Simulation summary

PBE+D3(BJ) run on Hf2SnPtS8 (P2/m, #10), ε_[100] = -2.4%, uniaxial finished: calculated lowest direct bandgap = 0.756 eV
rSCAN run on antimony trioxide (P42/mcm, #132), in the unit cell of Y2O3 (remark: doubtful) finished: density of states N(E) averaged over approximately E_F ± 0.2 eV = 0.081 states/eV per atom
PW91 run on ZrW2N3 (Immm, #71) finished: density of states N(E) averaged over approximately E_F ± 0.2 eV = 0.463 states/eV per atom
GFN1-xTB (tight binding) run on Ga3Al3AsP5 (P1, #1) finished: G_VRH = 35.77 GPa, Young's modulus (Voigt–Reuss–Hill average) = 90.34 GPa, Poisson's ratio (Hill) = 0.263, calculated Vickers hardness (empirical relation) = 5.402 GPa, longitudinal sound speed in the polycrystalline material = 5.829 km s⁻¹, isotropic aggregate V_S = 3.307 km s⁻¹
SevenNet-0 (machine-learned potential) run on In2GaP3 (Cc) finished: volume = 24.3 A^3/atom
SCAN run on sodium indate (P4mm, #99) (remark: doubtful) finished: density of states N(E) averaged over approximately E_F ± 0.2 eV = 0.095 states/eV per atom
DFT (PBEsol) run on Ga2AlP3 (I-4m2), +1% uniaxial strain along [100], other dimensions held finished: calculated E_gap = 1.43 eV
optB88-vdW run on Sc2V2PtCu (P4/mmm), at 12 GPa finished: density of states N(E) averaged over approximately E_F ± 0.2 eV = 0.890 states/eV per atom
PBE+U run on CsCaMnO3 (Cmce, #64) finished: maximum site-projected spin moment = 3.840 Bohr magnetons
PET-OMat-S (machine-learned potential) run on Nd2CuS4 (I4/mmm, #139) finished: formation energy per atom = -1.40 eV/atom
DFT-LDA run on BaSrPb2O6 (Pmma, #51), Pmma chemical order, 33% hetero-pairs finished: volume = 15.2 A^3/atom
DFT (PBE) run on cubic barium stannate (remark: doubtful) finished: directionally averaged hole effective mass (harmonic mean) = 0.965 m_e
rSCAN run on Mo3ReSe8 (Pmm2, #25) (remark: doubtful: it includes the strain energy of another functional's geometry) finished: formation energy per atom = -0.61 eV/atom
MACE-MPA-0 (machine-learned potential) run on ScGa2AlN4 (P4mm) (remark: without LO-TO splitting) finished: top zone-centre optical mode = 697 cm-1
MACE-MPA-0 (machine-learned potential) run on SrNb3S6 (R3m) finished: formation energy per atom = -0.96 eV/atom
DFT (PBEsol) run on TiWRh2 (P4/mmm, #123) finished: calculated E_gap = 0.00 eV